Simulation summary

| formula | space group | system | method | remark | highest zone-center phonon [cm⁻¹] |
|---|---|---|---|---|---|
| Zn<sub>2</sub>STe | P3m1 | biaxial ε<sub>∥</sub> = +1.2%, (11-20) plane | PET-OMat-S (machine-learned potential) | without LO-TO splitting | 301 |